Within r²SCAN on HSE06 geometries, Na on Ga's site in wurtzite GaN (space group P63mc) (charge +1, spin 3/2, about C3v symmetry, nucleus: Ga with 4 N at 1.92 to 1.96 Å, 1.96 Å from the atom with the most spin, mean of 3 alike) (remark: the isotropic part lacks core polarization; in a test radical the isotropic part was over 25% off the all-electron value) is found to have an isotropic hyperfine parameter a(⁶⁹Ga) of -31.9 MHz and a ⁶⁹Ga anisotropic hyperfine parameter b (A∥ = a + 2b) of 0.80 MHz.

A gallium–oxygen divacancy in monoclinic Ga2O3 (charge 0, spin 1/2, on the Ga site with 4 O at a mean 1.84 Å and the O site with 3 Ga at a mean 1.91 Å, about Cs symmetry, nucleus: Ga with 6 O at 1.96 to 2.03 Å, part of the defect, 3.67 Å from the atom with the most spin) was studied in HSE06 (remark: the isotropic part lacks core polarization), where its isotropic hyperfine parameter a(⁶⁹Ga) equals -2.14 MHz and its ⁶⁹Ga anisotropic hyperfine parameter b (A∥ = a + 2b) equals 0.39 MHz.